With a model fitted to full electron-phonon transport (PBEsol, on bands fitted to HSE06's, with spin-orbit coupling), we obtain for tetragonal BeZnTe₂ [No. 122] (carriers: holes) a maximum p-type power factor (direction-averaged, from a model fitted to full matrix elements) of 16 μW/(cm K²).
With a model fitted to full electron-phonon transport (PBEsol, on bands fitted to HSE06's, with spin-orbit coupling), we obtain for rock-salt MgSe [No. 225] (carriers: holes) a maximum p-type power factor (direction-averaged, from a model fitted to full matrix elements) of 5.6 μW/(cm K²).